DFT results

crystal	functional	Al-Cl bond length to the leaving ligand in the reactant [Å]	Wiberg-Mayer bond order to the leaving group (total)	relaxed force constant of the bond that breaks [N/m]	Σq_Bader over the atoms of the leaving ligand, reactant state [e]	electronic dissociation energy to unrelaxed fragments [kJ/mol]
the gas-phase reaction AlCl2(OH) → AlCl(OH) + Cl	PBE0-D3(BJ)	2.078	0.94	272	-0.81	483